DFT results

Calculations on Al on Zr's site next to Cl on O's site in monoclinic ZrO2 (space group P21/c) (charge 0, on the O site with 3 Zr at 2.05 to 2.16 Å, atom: Al with 5 O at 1.81 to 2.03 Å and 1 Cl at 2.30 Å, part of the defect) with r2SCAN ΔSCF (remark: such values missed their lab check, which had only other elements) yield an Al 2p BE shift referenced to the aluminum-on-zirconium defect with charge -1 of -0.04 eV, an Al 2p BE shift due to initial-state effects, relative to the Al-on-Zr defect at q = -1 of -0.01 eV and a final-state contribution to the Al 2p core-level shift relative to Al on the Zr site in charge state -1 of -0.03 eV.
With r2SCAN ΔSCF, we obtain for the Al<sub>Ga</sub>-Mg<sub>Ga</sub> complex in gallium mononitride (GaN) (charge -1, atom: Al with 4 N at 1.85 to 1.91 Å, part of the defect) (remark: such values missed their lab check, which had only other elements) an Al 2p BE shift referenced to the aluminum-on-gallium defect with charge 0 of -0.53 eV, an Al 2p BE shift due to initial-state effects, relative to the Al-on-Ga defect at q = 0 of -0.53 eV and a final-state contribution to the Al 2p core-level shift relative to Al on the Ga site in charge state 0 of 0.00 eV.